{"formula": "K2P3", "sg": "Fddd", "xc": "LAK", "formation energy [eV atom⁻¹]": -0.59}
{"formula": "Cl6Cs3In", "sg": "F-43m, cubic", "xc": "DFT-r2SCAN", "formation energy [eV atom⁻¹]": -1.95}
{"formula": "potassium orthovanadate", "sg": "Cmc2_1, orthorhombic", "xc": "DFT-r2SCAN", "formation energy [eV atom⁻¹]": -2.34}
{"formula": "AgBeP5Si", "sg": "I-4, tetragonal", "xc": "HSEsol", "formation energy [eV atom⁻¹]": -0.09}